Computed values

Fe2AlGe (Fm-3m), Sb substituting for Ge, 1 in 8 / r2SCAN+rVV10 / density of states N(E) averaged over approximately E<sub>F</sub> ± 0.4 eV 0.743 states/eV per atom / near-E<sub>F</sub> spin polarization -12.13 % / largest on-site spin moment 0.119 μ_B